Computed values

Formula & System & Functional & Remark & C_Q (e²qQ/h) of ¹⁷O [MHz] \\
\hline
a-InGaZnO4 at a low density of 4.75 g/cm³ & O atom (bonded to 2 In, 1 Ga and 1 Zn; 3.58 Å from the defect) at interstitial H (charge -1; as a hydroxyl; nearest metals Ga at 2.4 Å, Zn at 2.6 Å, In at 2.8 Å, Zn at 3.3 Å and Zn at 3.4 Å) & HSE06 on r2SCAN geometries & such values missed their lab check; a learned potential made the glass; metals trap two of the electrons, and in HSE06 such forms are almost never as stable as charge +1; includes a lasting rearrangement of the glass; the sign means little, as η is near 1 & -2.37 \\